Calculated properties

compound  case  functional  remark  result
elementary step O2* → 2O* on Rh(111) in the presence of 6.0 CO* per nm²  in-plane cell area 1.01 nm²  rev-vdW-DF2  this method missed its lab check on clean surfaces' barriers; any barrier to entering the layer is left out  Ea,app (from the gas-phase reactant) -1.30 eV
reaction Ru(C6H6)(chd)* → Ru(chd)* + C6H6* on Ru(0001) precovered with 5.0 O per nm²  1.59 nm² cell, chd: 1,3-cyclohexadiene  RPBE//rev-vdW-DF2  any barrier to entering the layer is left out; DFT didn't follow the whole path; the saddle is mainly another motion than the bond's breaking  Ea,app (from the gas-phase reactant) 2.15 eV
dissociation of adsorbed CH2NH into adsorbed CH2 and NH on Si-terminated C49 TiSi2(021) (lattice parameters a < c < b)  -  rev-vdW-DF2  this method missed its lab check  Ea,app (from the gas-phase reactant) -1.14 eV
*MoO2Br2 → *MoOBr2 + *O on Mo(110) predosed with silicon to 10.7 atoms nm⁻²  in-plane cell area 1.12 nm²  rev-vdW-DF2  this method missed its lab check on clean surfaces' barriers; the barrier may be far too high, as the path may not begin at the reactant's lowest pose; only an estimate, as no saddle converged  Ea,app (from the gas-phase reactant) -1.50 eV; ΔETS relative to the clean surface (gas-phase reference for both) 3.58 eV